DFT results

At the DFT-PBEsol level, SnHg2TeSSe (P21) shows a lattice constant a of 6.743 Å, a lattice constant b of 6.636 Å, a lattice constant c of 8.586 Å, a density of 6.967 g/cm³, a mean distance to the nearest neighbour of 2.590 Å and a β of the conventional cell of 109.8 °.